{"formula": "(001)-oriented polar orthorhombic Hf0.5Zr0.5O2 (space group Pca2_1) between short-circuited (110)-oriented molybdenum electrodes", "case": "8 cation planes thick, ordered alloy, bcc Mo strained to fit the film, abrupt single-domain model, polarization counted from cubic fluorite, polarized from bottom to top, with one O vacancy in the outermost layer at the bottom interface, one per 79 Å², neutral cell, planes counted from the interface that the polarization points away from", "xc": "r2SCAN+rVV10", "remark": "not checked against measurements", "band shift due to the defect at cation plane 7, relative to EF [eV]": 0.00, "band shift due to the defect at cation plane 8, relative to EF [eV]": 0.01}
{"formula": "short-circuited RuO2(100)/Pca2_1-Hf0.5Zr0.5O2(001)/RuO2(100) heterostructure with each electrode terminated by its O plane", "case": "8 cation planes thick, ordered alloy, rutile RuO2 strained to fit the film, abrupt single-domain model, polarization counted from cubic fluorite, polarized from bottom to top, with one O vacancy in the outermost layer at the top interface, one per 79 Å², neutral cell, planes counted from the interface that the polarization points away from", "xc": "r2SCAN+rVV10", "remark": "not checked against measurements; the film became distorted at an interface", "band shift due to the defect at cation plane 7, relative to EF [eV]": -0.24, "band shift due to the defect at cation plane 8, relative to EF [eV]": -0.28}